Within RPBE//rev-vdW-DF2, Ru(CO)5 adsorbed on Ru(0001) precovered with 5.0 O per nm² (1.59 nm² cell) (remark: the same calculation in rev-vdW-DF2 missed its lab check on clean surfaces; a ligand is bound by another atom than usual; an adsorbed state may be short-lived; it may split as it lands) is found to have a change in adsorption energy from the clean surface (positive if weaker) of 1.04 eV.

wurtzite ZnO with Zr on 2.08% of the cation sites and compensating vacancies on 2.08% of the cation sites (stress-free, one quasi-random Zn46ZrO48 cell, uniform polarization reversal through the layered hexagonal structure) was studied in PBEsol (remark: the same calculation in r2SCAN+rVV10 missed its lab check; real films switch at far lower fields), where its intrinsic coercive field from the path's steepest slope (forward) equals 15.4 MV/cm and its intrinsic coercive field from the path's steepest slope (backward) equals 16.3 MV/cm.